Simulation summary

We ran r2SCAN on an In atom occupying an Al lattice site (site 1 of 3) in tetragonal ordered Ga₀.₂₅Al₀.₇₅Sb (space group I4̄2m) (1 in every 12 substituted) and found that its lattice parameter a is 6.194 Å, its unit-cell parameter c is 24.72 Å, its avg. dopant–NN distance (4 neighbors) is 2.795 Å and its volumetric strain based on volume per atom is 1.099 %.
We ran r2SCAN+rVV10 on Cr substituting for Sn (site 2 of 2) in Hf3Sn2S5Se5 (space group P3m1) (1 in 6) and found that its lattice parameter a is 3.694 Å, its unit-cell parameter c is 30.18 Å, its avg. dopant–NN distance (6 neighbors) is 2.487 Å and its volumetric strain based on volume per atom is -1.556 %.
We ran r2SCAN on Ca substituting for Mg in MgMoRh2 (space group P4/mmm) (1 in 8) and found that its lattice parameter a is 2.874 Å, its unit-cell parameter c is 7.245 Å, its avg. dopant–NN distance (12 neighbors) is 2.845 Å and its volumetric strain based on volume per atom is 1.975 %.
We ran r2SCAN on an In atom occupying an Al lattice site (site 5 of 7) in trigonal Al₃Cu (space group P3̄m1) (x_In = 2.08%) and found that its lattice parameter a is 2.813 Å, its unit-cell parameter c is 34.58 Å, its avg. dopant–NN distance (12 neighbors) is 2.811 Å and its volumetric strain based on volume per atom is 0.987 %.
We ran HSE06 on a Mn atom occupying a Zn lattice site in ilmenite-type zinc metagermanate (1 in every 8 substituted) and found that its lattice parameter a is 4.970 Å, its unit-cell parameter c is 13.97 Å, its avg. dopant–NN distance (3 neighbors) is 2.066 Å and its volumetric strain based on volume per atom is 0.762 %.
We ran HSE06 on monoclinic Se₂SnSr (space group Cm) and found that its lattice parameter a is 6.220 Å, its b is 6.164 Å, its unit-cell parameter c is 6.229 Å, its calculated density is 5.066 g/cm3, its average nearest-neighbour interatomic distance is 2.863 Å and its average distance between Se and its 6 nearest neighbours is 3.109 Å.
When an In atom occupying an Al lattice site in hexagonal AlAu (space group P6̄m2) (x_In = 5.56%) is calculated with r2SCAN, the lattice parameter a is 3.945 Å, the unit-cell parameter c is 2.798 Å, the avg. dopant–NN distance (8 neighbors) is 2.812 Å and the volumetric strain based on volume per atom is 1.301 %.
When a Ga atom occupying a Mg lattice site (site 3 of 3) in monoclinic ordered Mg₀.₆₂₅Zn₀.₃₇₅O (space group P2/m) (1 in every 10 substituted) is calculated with r2SCAN, the lattice parameter a is 5.210 Å, the b is 3.010 Å, the unit-cell parameter c is 9.982 Å, the avg. dopant–NN distance (6 neighbors) is 2.080 Å and the volumetric strain based on volume per atom is 1.935 %.
When a thin (110)-oriented layer of IrYb (roughly 12 angstroms thick) is calculated with PBEsol, the lattice parameter a is 3.325 Å and the b is 4.703 Å.
When a S atom occupying a N lattice site (next to 5 Hf and 1 Zr) in orthorhombic C₃Hf₅N₃Zr (space group Amm2) (x_S = 16.7%) is calculated with r2SCAN, the lattice parameter a is 4.650 Å, the b is 4.649 Å, the unit-cell parameter c is 13.98 Å, the avg. dopant–NN distance (6 neighbors) is 2.479 Å and the volumetric strain based on volume per atom is 3.801 %.
We ran r2SCAN on orthorhombic Ni₃Tl₂Y (space group Cmmm) and found that its lattice parameter a is 5.807 Å, its b is 8.852 Å, its unit-cell parameter c is 4.171 Å, its calculated density is 10.44 g/cm3, its average nearest-neighbour interatomic distance is 2.626 Å and its average distance between Tl and its 8 nearest neighbours is 2.746 Å.
We ran r2SCAN on orthorhombic Cu₂GeSe₃ (copper germanium selenide) (space group Cmc2₁) and found that its lattice parameter a is 11.73 Å, its b is 6.790 Å, its unit-cell parameter c is 6.499 Å, its calculated density is 5.603 g/cm3, its average nearest-neighbour interatomic distance is 2.383 Å and its average distance between Se and its 4 nearest neighbours is 2.412 Å. Measurements on Cu2GeSe3 (tetragonal) find a density of 5.57 g/cm³ (directly measured).